Calculated properties

Crystal  Space group  Functional  E_f [eV atom⁻¹]
Ti₃SiN₄  Pm3̄m, cubic  HSE06  -1.16
magnesium mercury selenide (MgHg₂Se₃)  Cc, monoclinic  HSE06  -0.68
CaFeTeO₆  P312, trigonal  r2SCAN  -1.80
calcium uranium oxide (Ca₂UO₅)  P2₁/c, monoclinic  r2SCAN  -3.42
lanthanum zinc nitride (La₃ZnN)  Pnma, orthorhombic  r2SCAN+rVV10  -0.82
magnesium mercury oxide (Mg₃HgO₄)  Pmn2₁, orthorhombic  r2SCAN  -2.20
NbFe₃Ni₁₂ intermetallic  P4/mmm, tetragonal  r2SCAN  -0.14
Sr2CuTeO6  I4/m  r2SCAN  -2.04
CrGeSbO₆  P4₂nm, tetragonal  r2SCAN+U  -1.97
Sr₂Co(SeO₃)₃  P1̄, triclinic  r2SCAN+U  -1.81
Ac₂TeSe  R3̄m, rhombohedral  r2SCAN+rVV10  -1.97
ZnSb₂O₄  P4₂/mbc, tetragonal  HSEsol  -1.40